Relaxed structures from a DFT study of N on O's site in a stack of amorphous Al2O3 between Ru(0001) electrodes

They can include metastable forms and reference structures, such as a clean host or a free molecule. Learned potentials proposed many of the starting structures, and made any amorphous part.

A periodic cell (Al56NO83Ru75), relaxed in r2SCAN:
215
Lattice="9.7515 0 0 0.3751 9.7442 0 0.039 -0.5959 27.3026" pbc="T T T"
Ru 3.361 0.373 0.028
Ru 8.595 1.664 0.016
Ru 1.462 2.322 0.043
Ru 4.034 2.92 0.023
Ru 9.373 4.229 0.008
Ru 2.162 4.961 0.043
Ru 4.791 5.522 0.005
Ru 0.357 6.809 0.029
Ru 2.973 7.52 0.012
Ru 5.561 8.15 0.031
Ru 5.978 1 0.058
Ru 8.203 3.171 2.047
Ru 6.341 5.129 2.032
Ru 7.468 0.571 2.077
Ru 0.329 1.212 2.065
Ru 2.959 1.882 2.116
Ru 5.576 2.543 2.079
Ru 1.056 3.812 2.132
Ru 3.7 4.458 2.1
Ru 8.966 5.77 2.079
Ru 1.831 6.434 2.081
Ru 4.448 7.055 2.08
Ru 7.094 7.722 2.053
Ru 9.716 8.367 2.056
Ru 2.578 9.029 2.057
Ru 5.206 9.667 2.079
Ru 3.326 0.359 4.217
Ru 5.964 1.021 4.219
Ru 8.59 1.665 4.213
Ru 1.464 2.299 4.249
Ru 4.09 2.961 4.225
Ru 6.712 3.612 4.206
Ru 9.322 4.26 4.229
Ru 2.211 4.905 4.229
Ru 4.845 5.559 4.21
Ru 7.455 6.209 4.22
Ru 0.315 6.862 4.218
Ru 2.96 7.527 4.203
Ru 5.587 8.154 4.209
Ru 8.221 8.81 4.211
Ru 1.085 9.454 4.229
Ru 4.825 -0.074 6.32
Ru 6.332 5.115 6.343
Ru 1.815 6.435 6.335
Ru 7.452 0.591 6.357
Ru 0.323 1.226 6.386
Ru 2.958 1.869 6.401
Ru 5.603 2.522 6.351
Ru 8.216 3.177 6.387
Ru 1.065 3.823 6.389
Ru 3.707 4.48 6.36
Ru 8.963 5.77 6.363
Ru 4.456 7.06 6.364
Ru 7.075 7.71 6.381
Ru 9.711 8.365 6.37
Ru 2.576 9.031 6.384
Ru 3.332 0.341 8.448
Ru 5.903 0.968 8.409
Ru 8.592 1.604 8.441
Ru 4.086 2.985 8.403
Ru 6.674 3.606 8.411
Ru 2.232 4.934 8.428
Ru 4.834 5.59 8.409
Ru 7.467 6.212 8.431
Ru 0.329 6.857 8.445
Ru 2.916 7.466 8.406
Ru 5.556 8.157 8.435
Ru 8.235 8.784 8.4
Ru 1.113 9.44 8.419
Ru 1.478 2.295 8.457
Ru 9.356 4.294 8.467
O 4.787 -0.101 9.94
O 6.258 3.409 10.319
O 8.663 1.131 10.494
Al 2.738 4.043 10.683
Al 7.841 7.232 10.759
Al 9.559 2.516 11.071
O 1.591 2.564 11.083
O 8.974 4.227 11.094
Al 7.146 4.473 11.329
O 7.278 8.778 11.403
Al 5.235 -0.1 11.668
O 6.644 6.155 11.682
Al 7.867 0.5 11.947
O 4.009 3.633 11.947
O 1.961 5.098 12.008
O 9.156 6.829 12.101
Al 9.973 5.264 12.163
O 6.301 1.207 12.331
O 3.887 0.969 12.413
Al 2.365 1.812 12.466
Al 5.391 2.686 12.727
O 9.139 2.034 12.768
O 4.908 8.384 12.8
O 6.915 3.68 12.891
Al 5.812 6.867 13.081
O 1.595 0.391 13.203
Al 3.119 4.519 13.331
O 9.02 9.322 13.279
Al 8.805 7.649 13.651
Al 3.623 9.427 13.651
O 2.402 2.905 13.841
O 9.478 4.587 13.753
N 4.57 5.768 13.877
Al 9.737 0.753 14.015
Al 8.229 3.281 14.072
O 7.126 7.301 14.266
O 4.923 2.951 14.438
O 2.226 5.261 14.745
O 9.961 7.091 14.898
O 3.126 8.171 14.932
O 8.61 1.79 15.093
Al 0.532 5.307 15.142
O 3.676 0.663 15.187
Al 3.364 2.42 15.278
Al 3.417 6.431 15.25
O 5.018 5.588 15.388
O 7.418 4.089 15.52
O 0.532 -0.067 15.555
Al 5.672 3.782 15.875
Al 6.894 7.739 15.979
Al 1.135 8.004 16.122
O 7.934 9.057 16.295
O 1.872 2.334 16.426
Al 3.77 9.158 16.357
Al 7.726 1.031 16.458
O 4.023 3.445 16.686
O 9.739 4.93 16.685
O 6.237 1.871 16.796
O 2.515 6.842 16.795
O 5.291 8.301 16.76
Al 0.846 1.034 16.876
Al 8.072 4.694 17.119
O 7.513 6.57 17.26
O 2.079 -0.197 17.579
O 6.269 4.211 17.699
O 0.39 8.069 17.742
O 9.055 1.305 17.754
Al 2.68 3.048 17.835
Al 5.556 2.475 18.296
Al 8.552 7.63 18.32
Al 2.943 6.243 18.37
O 4.703 6.375 18.53
Al 5.628 7.896 18.47
O 3.852 1.863 18.637
O 8.607 4.011 18.838
O 2.57 4.617 18.83
O 1.224 2.571 19.019
O 7.193 8.579 18.98
Al 1.511 8.779 19.007
Al 5.68 5.068 19.102
Al 9.183 2.322 19.242
O 6.655 1.615 19.578
O 2.503 7.418 19.569
O 4.872 8.911 19.671
O 9.021 6.772 19.844
O 5.146 3.641 19.905
Al 1.668 3.862 20.163
O 6.712 5.848 20.235
O 10.002 9.119 20.177
Al 6.118 -0.015 20.256
Al 3.399 1.418 20.265
Al 8.495 5.108 20.299
O 2.195 0.135 20.436
Al 3.551 8.225 20.787
Al 6.275 2.808 20.916
O 9.412 1.803 21.044
O 2.755 2.879 21.145
O 7.768 3.747 21.188
O 0.52 4.731 21.177
Al 8.89 8.041 21.168
O 4.817 0.992 21.274
Al 0.692 0.342 21.579
O 7.589 9.26 21.59
O 4.823 7.285 21.724
Al 6.274 6.263 21.926
O 7.981 6.73 22.304
O 2.549 8.084 22.284
Al 8.411 2.568 22.388
O 6.484 2.317 22.592
O 9.86 8.783 22.612
Al 2.659 2.702 22.891
O 1.658 1.249 22.991
Al 0.591 4.765 22.978
Al 5.053 0.926 23.068
O 5.894 4.999 23.06
Al 4.111 7.726 23.348
Al 7.924 -0.188 23.399
O 4.22 2.414 23.576
O 9.096 3.733 23.569
O 2.142 4.212 23.581
O 3.787 -0.249 23.688
O 8.668 1.363 23.714
O 0.397 6.318 23.742
Al 1.458 7.734 23.658
Al 5.65 3.459 23.906
O 6.278 0.197 24.02
Al 8.45 6.652 24.044
O 5.693 7.388 24.15
O 2.979 6.727 24.303
Al 2.292 0.379 24.447
O 8.25 8.259 24.686
Al 8.551 2.655 25.03
Al 2.886 5.108 25.042
Al 5.872 5.854 24.987
O 1.528 8.919 24.952
O 6.801 2.986 25.143
O 4.629 4.583 25.094
O 7.602 5.63 25.125
Al 6.485 8.655 25.203
O 2.83 1.328 25.804
Ru 1.133 8.83 27.23
Ru 6.736 2.988 27.27
Ru 7.549 5.636 27.286
Ru 8.275 8.245 27.283

A periodic cell (Al56NO83Ru75, net moment 0.3 μB), relaxed in r2SCAN:
215
Lattice="9.7515 0 0 0.3751 9.7442 0 0.039 -0.5959 27.3026" pbc="T T T"
Ru 3.34 0.395 0.03
Ru 8.574 1.689 0.014
Ru 1.434 2.348 0.043
Ru 4.013 2.945 0.022
Ru 9.353 4.25 0.013
Ru 2.146 4.981 0.049
Ru 4.773 5.532 -0.001
Ru 0.334 6.825 0.028
Ru 5.519 8.203 0.04
Ru 5.954 1.017 0.063
Ru 8.18 3.192 2.048
Ru 6.32 5.151 2.031
Ru 7.069 7.745 2.048
Ru 7.449 0.591 2.076
Ru 0.307 1.232 2.06
Ru 2.938 1.905 2.119
Ru 5.554 2.568 2.085
Ru 1.034 3.834 2.133
Ru 3.683 4.484 2.095
Ru 8.943 5.796 2.08
Ru 1.81 6.457 2.077
Ru 4.424 7.078 2.071
Ru 9.696 8.386 2.062
Ru 2.552 9.051 2.052
Ru 5.185 9.684 2.073
Ru 3.302 0.383 4.217
Ru 5.942 1.042 4.219
Ru 8.569 1.685 4.211
Ru 1.442 2.319 4.249
Ru 4.064 2.981 4.224
Ru 6.69 3.633 4.205
Ru 9.299 4.283 4.226
Ru 2.186 4.927 4.226
Ru 4.821 5.585 4.207
Ru 7.433 6.233 4.22
Ru 0.292 6.884 4.219
Ru 2.941 7.546 4.198
Ru 5.564 8.174 4.21
Ru 8.198 8.829 4.212
Ru 1.061 9.477 4.231
Ru 4.8 -0.053 6.32
Ru 5.581 2.541 6.345
Ru 6.306 5.135 6.332
Ru 1.794 6.457 6.327
Ru 7.427 0.612 6.36
Ru 0.299 1.246 6.385
Ru 2.932 1.888 6.409
Ru 8.196 3.195 6.376
Ru 1.043 3.845 6.39
Ru 3.681 4.504 6.358
Ru 8.94 5.789 6.372
Ru 4.428 7.083 6.368
Ru 7.051 7.728 6.386
Ru 9.689 8.387 6.383
Ru 2.549 9.051 6.385
Ru 3.305 0.357 8.449
Ru 5.881 0.989 8.406
Ru 8.559 1.621 8.433
Ru 4.07 3.011 8.4
Ru 6.654 3.632 8.389
Ru 2.208 4.954 8.415
Ru 4.808 5.611 8.407
Ru 7.443 6.24 8.414
Ru 0.298 6.871 8.448
Ru 2.892 7.485 8.406
Ru 5.53 8.176 8.434
Ru 8.195 8.804 8.412
Ru 1.089 9.463 8.423
Ru 1.458 2.311 8.469
Ru 9.322 4.317 8.466
O 4.765 -0.072 9.924
O 6.2 3.482 10.26
O 8.64 1.151 10.46
Al 2.642 3.983 10.667
Al 7.88 7.227 10.824
O 1.536 2.469 11.001
Al 9.518 2.497 11.132
O 8.902 4.192 11.087
O 7.311 8.822 11.284
Al 7.081 4.44 11.386
O 6.64 6.148 11.595
Al 5.253 -0.081 11.664
O 3.895 3.499 11.865
O 1.806 4.993 11.928
Al 7.883 0.498 11.968
Al 9.864 5.208 12.229
O 9.114 6.796 12.152
O 6.314 1.222 12.299
O 3.927 1.007 12.445
Al 2.388 1.825 12.439
O 9.09 1.95 12.771
Al 5.297 2.632 12.766
O 4.961 8.446 12.788
O 6.863 3.633 12.913
Al 5.688 6.81 13.003
O 1.609 0.384 13.167
Al 3.039 4.576 13.248
O 8.997 9.251 13.284
N 4.295 5.852 13.471
Al 3.641 9.423 13.671
O 2.351 2.913 13.804
O 9.409 4.496 13.799
Al 8.744 7.591 13.754
Al 9.741 0.68 14.013
Al 8.126 3.204 14.175
O 7.057 7.193 14.219
O 4.884 3.055 14.447
O 2.249 5.224 14.776
O 9.982 7.005 14.898
O 3.164 8.165 14.952
O 8.52 1.636 15.094
Al 3.618 6.358 15.143
O 3.665 0.693 15.183
Al 3.333 2.466 15.249
Al 0.562 5.221 15.162
O 0.54 -0.128 15.546
O 7.31 4.015 15.597
Al 5.523 4.144 15.826
O 5.259 5.944 15.887
Al 6.621 7.277 15.995
Al 1.275 7.912 16.051
O 1.882 2.308 16.429
O 7.945 8.637 16.417
Al 3.833 9.167 16.372
Al 7.748 0.686 16.457
O 3.966 3.552 16.611
O 9.718 4.734 16.651
O 2.595 6.794 16.762
Al 0.89 0.976 16.869
O 6.241 1.39 16.852
O 5.302 8.35 16.874
Al 8.071 4.572 17.172
O 7.498 6.349 17.356
O 2.13 -0.192 17.599
O 9.087 1.181 17.75
O 0.469 7.989 17.676
Al 2.691 3.095 17.807
O 6.2 3.982 17.839
Al 8.521 7.678 18.065
Al 5.652 2.275 18.157
Al 3.007 6.254 18.348
Al 5.668 7.884 18.539
O 4.74 6.368 18.639
O 3.925 1.989 18.664
O 2.563 4.639 18.815
O 8.634 3.935 18.855
Al 1.52 8.701 18.941
O 1.26 2.556 19.01
O 7.25 8.579 19.021
Al 9.235 2.258 19.205
Al 5.641 4.993 19.177
O 6.63 1.683 19.616
O 2.56 7.427 19.581
O 4.93 8.914 19.741
O 9.069 6.8 19.762
Al 1.675 3.88 20.138
O 10.075 9.169 20.13
Al 8.529 5.14 20.226
O 6.774 5.868 20.178
Al 6.147 0.016 20.258
Al 3.435 1.476 20.272
O 5.035 3.874 20.329
O 2.282 0.162 20.525
Al 3.592 8.243 20.817
Al 6.272 2.884 20.938
O 9.424 1.824 21.037
Al 8.909 8.079 21.033
O 2.705 2.883 21.16
O 7.787 3.825 21.221
O 0.544 4.758 21.166
O 4.838 1.026 21.296
Al 0.733 0.376 21.534
O 7.288 -0.416 21.561
Al 6.313 6.217 21.846
O 4.906 7.316 21.835
O 7.963 6.795 22.301
O 2.607 8.041 22.327
Al 8.438 2.612 22.362
O 6.506 2.375 22.615
O 9.906 8.804 22.571
Al 2.657 2.73 22.889
Al 0.606 4.803 22.949
O 1.647 1.289 23.029
Al 5.03 0.94 23.059
O 5.961 5.072 23.152
Al 7.957 -0.163 23.315
Al 4.128 7.746 23.422
O 4.218 2.438 23.597
O 9.126 3.763 23.579
O 2.154 4.248 23.591
Al 1.45 7.777 23.644
O 3.783 -0.219 23.735
O 8.668 1.393 23.708
O 0.411 6.346 23.742
O 6.294 0.205 23.948
Al 5.668 3.447 23.88
Al 8.471 6.709 24.009
O 2.97 6.775 24.407
O 5.608 7.439 24.442
Al 2.277 0.41 24.451
O 8.285 8.315 24.668
Al 5.939 5.787 24.876
Al 8.563 2.683 24.994
Al 2.889 5.125 25.037
O 1.511 8.951 24.971
O 4.635 4.605 25.125
O 6.816 3.051 25.158
O 7.658 5.716 25.164
Al 6.566 8.756 25.204
O 2.815 1.342 25.834
Ru 1.11 8.857 27.218
Ru 6.722 3.014 27.269
Ru 7.534 5.662 27.289
Ru 2.988 6.948 27.298
Ru 8.259 8.27 27.284

A periodic cell (Al56NO83Ru75), relaxed in r2SCAN:
215
Lattice="9.7515 0 0 0.3751 9.7442 0 0.039 -0.5959 27.3026" pbc="T T T"
Ru 3.334 0.383 0.031
Ru 8.567 1.674 0.014
Ru 1.428 2.335 0.047
Ru 4.011 2.931 0.025
Ru 9.347 4.231 0.015
Ru 2.141 4.964 0.049
Ru 4.765 5.51 0.005
Ru 0.328 6.807 0.027
Ru 5.509 8.194 0.033
Ru 5.949 1.003 0.07
Ru 6.315 5.132 2.035
Ru 7.062 7.727 2.045
Ru 2.547 9.032 2.05
Ru 7.444 0.571 2.078
Ru 0.3 1.214 2.059
Ru 2.934 1.884 2.12
Ru 5.548 2.551 2.091
Ru 8.174 3.174 2.05
Ru 1.029 3.816 2.135
Ru 3.677 4.466 2.094
Ru 8.938 5.777 2.083
Ru 1.805 6.439 2.072
Ru 4.419 7.061 2.065
Ru 9.692 8.367 2.062
Ru 5.177 9.665 2.073
Ru 3.296 0.359 4.218
Ru 5.934 1.017 4.219
Ru 8.562 1.661 4.211
Ru 1.436 2.297 4.249
Ru 4.058 2.959 4.225
Ru 6.684 3.61 4.206
Ru 9.294 4.259 4.226
Ru 2.179 4.904 4.227
Ru 4.813 5.564 4.208
Ru 7.427 6.21 4.223
Ru 0.287 6.862 4.219
Ru 2.935 7.522 4.196
Ru 5.558 8.15 4.21
Ru 8.191 8.805 4.212
Ru 1.055 9.454 4.229
Ru 4.793 -0.08 6.323
Ru 5.571 2.51 6.346
Ru 6.299 5.108 6.33
Ru 1.786 6.429 6.329
Ru 7.416 0.582 6.36
Ru 0.292 1.218 6.381
Ru 2.924 1.861 6.412
Ru 8.19 3.169 6.374
Ru 1.037 3.817 6.393
Ru 3.673 4.476 6.359
Ru 8.935 5.761 6.372
Ru 4.422 7.054 6.367
Ru 7.045 7.698 6.386
Ru 9.682 8.359 6.38
Ru 2.541 9.024 6.384
Ru 5.871 0.956 8.415
Ru 8.547 1.587 8.423
Ru 4.066 2.98 8.406
Ru 6.645 3.6 8.384
Ru 2.2 4.923 8.419
Ru 4.8 5.582 8.405
Ru 7.439 6.208 8.423
Ru 0.294 6.839 8.443
Ru 2.884 7.454 8.403
Ru 5.523 8.134 8.431
Ru 8.187 8.774 8.411
Ru 1.081 9.433 8.422
Ru 3.293 0.322 8.451
Ru 1.449 2.276 8.47
Ru 9.309 4.284 8.471
O 4.743 -0.16 9.914
O 6.16 3.405 10.249
O 8.604 1.062 10.431
Al 2.602 3.903 10.659
Al 7.797 7.116 10.845
O 1.497 2.41 11.009
Al 9.479 2.413 11.123
O 8.885 4.124 11.059
O 7.265 8.713 11.301
Al 7.059 4.359 11.368
Al 5.194 -0.24 11.669
O 6.565 6.044 11.652
O 3.845 3.387 11.847
O 1.81 4.958 11.922
Al 7.846 0.415 11.956
O 6.254 1.1 12.234
Al 9.845 5.148 12.207
O 9.064 6.725 12.152
O 3.86 0.845 12.403
Al 2.369 1.758 12.444
O 9.041 1.854 12.735
Al 5.277 2.51 12.689
O 4.845 8.247 12.773
O 6.833 3.524 12.872
Al 5.642 6.651 13.106
O 1.554 0.331 13.175
Al 2.992 4.496 13.274
O 8.947 9.195 13.3
Al 3.565 9.324 13.663
O 2.34 2.857 13.818
O 9.349 4.441 13.758
N 4.48 5.453 13.778
Al 8.684 7.538 13.758
Al 9.686 0.648 14.016
Al 8.038 3.199 14.213
O 7.007 7.157 14.25
O 4.911 2.791 14.372
O 2.139 5.292 14.683
O 9.892 6.976 14.934
O 3.099 8.078 14.963
O 8.487 1.642 15.089
Al 0.464 5.186 15.137
O 3.624 0.588 15.153
Al 3.38 2.368 15.229
Al 5.348 4.359 15.279
Al 3.551 6.295 15.263
O 7.127 4.088 15.52
O 0.509 -0.133 15.564
O 5.216 6.079 16.022
Al 6.592 7.312 16.048
Al 1.223 7.889 16.048
O 1.953 2.262 16.429
O 3.961 3.664 16.438
O 7.932 8.636 16.429
Al 3.802 9.119 16.387
Al 7.756 0.677 16.467
O 9.555 4.568 16.543
O 2.528 6.742 16.802
Al 0.907 0.977 16.885
O 6.254 1.361 16.864
O 5.289 8.415 16.946
Al 7.916 4.555 17.16
O 7.493 6.363 17.381
O 2.119 -0.217 17.613
O 9.097 1.189 17.747
Al 2.759 3.152 17.736
O 0.448 7.98 17.683
O 6.296 3.98 18.015
Al 5.716 2.312 18.128
Al 8.506 7.679 18.087
Al 3.019 6.27 18.39
O 3.977 2.082 18.638
Al 5.669 7.903 18.588
O 4.737 6.395 18.712
O 2.568 4.645 18.792
O 8.723 3.972 18.867
Al 1.498 8.684 18.942
O 1.302 2.534 18.981
O 7.259 8.6 19.047
Al 9.266 2.288 19.185
Al 5.642 5.018 19.249
O 6.637 1.713 19.629
O 2.557 7.446 19.612
O 9.089 6.828 19.785
O 4.941 8.943 19.789
Al 1.663 3.878 20.104
O 10.087 9.201 20.138
Al 3.44 1.514 20.233
Al 8.545 5.157 20.216
O 6.801 5.923 20.194
Al 6.162 0.057 20.264
O 5.017 3.976 20.466
O 2.31 0.189 20.563
Al 3.598 8.27 20.848
Al 6.252 2.909 20.947
O 9.443 1.863 21.033
Al 8.914 8.111 21.039
O 2.696 2.9 21.142
O 7.778 3.859 21.222
O 0.562 4.776 21.16
O 4.848 1.098 21.286
Al 0.744 0.42 21.529
O 7.306 -0.373 21.566
Al 6.326 6.231 21.858
O 4.928 7.344 21.886
Al 8.442 2.644 22.349
O 7.961 6.841 22.331
O 2.621 8.034 22.359
O 6.517 2.403 22.628
O 9.921 8.834 22.578
Al 2.67 2.76 22.868
Al 0.619 4.831 22.936
Al 5.034 0.969 23.048
O 1.651 1.327 23.039
O 5.983 5.105 23.187
Al 7.969 -0.135 23.311
Al 4.134 7.764 23.461
O 4.22 2.463 23.603
O 9.133 3.796 23.572
O 2.166 4.275 23.585
O 3.789 -0.192 23.737
O 8.674 1.424 23.709
Al 1.448 7.806 23.657
O 0.422 6.366 23.754
O 6.297 0.217 23.929
Al 5.676 3.467 23.88
Al 8.483 6.735 24.023
Al 2.282 0.441 24.446
O 2.973 6.803 24.468
O 5.586 7.465 24.548
O 8.298 8.344 24.685
Al 5.954 5.797 24.893
Al 8.572 2.721 24.98
Al 2.891 5.131 25.037
O 1.516 8.982 24.982
O 4.639 4.624 25.141
O 6.822 3.075 25.166
O 7.673 5.745 25.187
Al 6.587 8.802 25.21
O 2.823 1.342 25.849
Ru 1.106 8.847 27.217
Ru 6.718 3.003 27.27
Ru 7.535 5.647 27.298
Ru 2.979 6.934 27.287
Ru 8.256 8.259 27.285

A periodic cell (Al56NO83Ru75), relaxed in r2SCAN:
215
Lattice="9.7515 0 0 0.3751 9.7442 0 0.039 -0.5959 27.3026" pbc="T T T"
Ru 3.286 0.39 0.033
Ru 8.521 1.667 0.016
Ru 3.968 2.931 0.028
Ru 9.303 4.222 0.01
Ru 4.725 5.499 0.005
Ru 0.283 6.804 0.022
Ru 5.471 8.194 0.011
Ru 5.914 1.002 0.069
Ru 1.39 2.335 0.053
Ru 2.1 4.952 0.053
Ru 6.276 5.128 2.03
Ru 7.017 7.719 2.035
Ru 2.505 9.024 2.044
Ru 7.4 0.565 2.076
Ru 0.256 1.209 2.059
Ru 2.892 1.876 2.12
Ru 5.507 2.546 2.091
Ru 8.131 3.169 2.054
Ru 0.987 3.812 2.14
Ru 3.636 4.462 2.093
Ru 8.896 5.771 2.079
Ru 1.762 6.435 2.065
Ru 4.376 7.056 2.052
Ru 9.65 8.359 2.065
Ru 5.134 9.657 2.065
Ru 3.252 0.35 4.218
Ru 5.888 1.008 4.219
Ru 8.518 1.653 4.213
Ru 1.393 2.288 4.25
Ru 4.015 2.951 4.226
Ru 6.64 3.601 4.208
Ru 9.249 4.25 4.227
Ru 2.137 4.898 4.231
Ru 4.769 5.557 4.209
Ru 7.382 6.201 4.223
Ru 9.997 6.851 4.219
Ru 2.893 7.511 4.191
Ru 5.514 8.14 4.206
Ru 8.145 8.795 4.211
Ru 1.014 9.445 4.228
Ru 4.748 -0.091 6.323
Ru 6.256 5.095 6.335
Ru 1.74 6.416 6.335
Ru 7.369 0.57 6.361
Ru 0.248 1.208 6.386
Ru 2.879 1.853 6.417
Ru 5.526 2.498 6.354
Ru 8.143 3.16 6.379
Ru 0.993 3.807 6.398
Ru 3.629 4.462 6.362
Ru 8.89 5.75 6.369
Ru 4.377 7.042 6.37
Ru 7.001 7.684 6.385
Ru 9.637 8.349 6.375
Ru 2.495 9.013 6.385
Ru 5.823 0.938 8.418
Ru 8.504 1.575 8.428
Ru 4.024 2.967 8.416
Ru 6.595 3.59 8.397
Ru 2.153 4.908 8.438
Ru 4.759 5.568 8.409
Ru 7.39 6.198 8.437
Ru 10.003 6.823 8.439
Ru 2.839 7.441 8.404
Ru 5.479 8.117 8.429
Ru 8.141 8.759 8.408
Ru 1.035 9.425 8.424
Ru 3.242 0.31 8.453
Ru 1.402 2.268 8.474
Ru 9.262 4.272 8.471
O 4.681 -0.199 9.906
O 6.038 3.426 10.265
O 8.595 0.994 10.429
Al 2.532 3.947 10.709
Al 7.646 7.03 10.872
O 1.421 2.455 11.034
Al 9.397 2.405 11.104
O 8.774 4.112 11.096
O 7.192 8.646 11.312
Al 6.93 4.344 11.424
Al 5.481 9.406 11.663
O 6.465 6.009 11.818
Al 7.777 0.362 11.916
O 3.752 3.358 11.921
O 1.767 4.948 12.046
O 6.18 1.036 12.137
O 9.009 6.71 12.113
Al 9.776 5.133 12.205
O 3.783 0.78 12.398
Al 2.328 1.759 12.427
Al 5.17 2.371 12.633
O 8.902 1.895 12.722
O 4.722 8.152 12.73
O 6.671 3.467 12.912
O 1.435 0.389 13.105
Al 5.593 6.676 13.345
O 8.898 9.213 13.289
Al 2.908 4.406 13.414
Al 3.355 9.185 13.618
Al 8.656 7.538 13.693
O 9.268 4.436 13.762
O 2.308 2.762 13.893
Al 9.622 0.7 13.985
N 4.489 5.305 14.037
Al 7.982 3.177 14.151
O 7.045 7.201 14.307
O 4.853 2.449 14.354
O 2.459 7.859 14.41
O 2.065 5.212 14.833
O 9.758 6.953 14.931
O 8.486 1.714 15.084
Al 0.349 5.2 15.143
Al 3.391 6.465 15.056
O 3.423 0.284 15.232
Al 5.277 3.977 15.154
Al 3.323 2.101 15.254
O 4.843 7.522 15.396
O 0.448 -0.066 15.546
O 7.013 4.088 15.498
Al 1.189 7.951 15.823
Al 6.538 7.737 16.048
O 4.055 3.486 16.437
Al 7.847 0.796 16.495
O 1.947 2.241 16.457
Al 3.969 8.782 16.533
O 7.991 8.773 16.464
O 9.416 4.684 16.573
O 2.721 7.085 16.708
O 6.328 1.474 16.822
Al 0.988 0.895 16.91
Al 7.776 4.635 17.117
O 7.295 6.494 17.314
O 5.493 8.613 17.395
O 0.501 7.925 17.588
O 2.158 -0.218 17.698
Al 2.781 3.126 17.722
O 9.172 1.194 17.76
Al 8.538 7.692 17.967
Al 5.692 2.32 18.107
O 6.282 4.004 18.06
Al 2.97 6.336 18.29
O 4.682 6.303 18.392
O 3.982 2.13 18.695
O 2.505 4.692 18.656
Al 5.88 7.648 18.841
O 8.746 3.933 18.859
Al 1.492 8.651 18.924
O 1.374 2.529 19.025
Al 9.334 2.292 19.171
Al 5.522 5.045 19.212
O 7.465 8.609 19.227
O 6.551 1.756 19.634
O 9.053 6.746 19.632
O 2.563 7.41 19.613
O 6.52 6.237 20.029
O 5.043 8.75 19.98
Al 1.72 3.933 20.07
O 10.055 9.149 20.118
Al 3.341 1.528 20.245
Al 8.7 5.114 20.172
Al 6.087 0.108 20.305
O 2.281 0.158 20.594
O 5.005 4.148 20.572
Al 8.633 8.154 20.744
Al 6.21 2.986 20.918
Al 3.57 8.217 20.918
O 9.389 1.891 21.006
O 2.708 2.966 21.149
O 0.588 4.801 21.119
O 7.705 4.027 21.182
O 4.766 1.121 21.284
Al 0.673 0.401 21.521
O 7.258 -0.285 21.591
Al 6.221 6.162 21.792
O 4.804 7.223 22.007
O 7.872 6.843 22.177
Al 8.393 2.718 22.316
O 2.554 8.006 22.411
O 6.516 2.469 22.57
O 9.907 8.969 22.623
Al 2.652 2.802 22.875
Al 0.621 4.893 22.912
Al 4.945 0.946 23.046
O 1.633 1.378 23.033
O 5.993 5.109 23.207
Al 7.945 -0.061 23.285
O 9.105 3.875 23.512
O 4.205 2.476 23.596
O 2.153 4.328 23.574
Al 4.043 7.738 23.55
Al 1.309 7.911 23.646
O 3.726 -0.201 23.749
O 8.63 1.514 23.698
O 0.351 6.429 23.68
O 6.249 0.29 23.939
Al 5.662 3.471 23.87
Al 8.392 6.755 23.886
Al 2.227 0.478 24.446
O 2.897 6.836 24.612
O 5.519 7.482 24.648
O 8.235 8.357 24.577
Al 5.943 5.799 24.903
Al 8.561 2.81 24.955
O 1.459 9.034 25.012
O 4.607 4.643 25.138
Al 2.855 5.134 25.067
O 6.806 3.115 25.159
O 7.669 5.801 25.156
Al 6.579 8.835 25.191
O 2.789 1.365 25.847
Ru 1.06 8.851 27.219
Ru 6.681 3.002 27.264
Ru 7.502 5.648 27.282
Ru 2.93 6.937 27.258
Ru 8.209 8.257 27.294
